According to RPBE, the (100) facet of cubic ordered Hf₀.₁₂₅Ti₀.₈₇₅N [Fm-3m] has an adsorption energy of OH calculated with the RPBE functional of -1.43 eV.
According to r2SCAN+U+rVV10, the (010) facet of orthorhombic Cu₂O [Cmme] (remark: may be polar) has a specific surface energy of 1.61 J/m^2.
According to r2SCAN+U+rVV10, monoclinic CaCuGe₂O₆ [C2/c] has a net spin moment of 0.00 μB per atom.
According to r²SCAN, trigonal Ti₂Fe₂CoGa [P-3m1] has a crystal density of 7.63 g/cm^3, a decomposition energy (negative if stable) of 72 meV/atom and a cohesive energy (E_coh) of 4.68 eV per atom.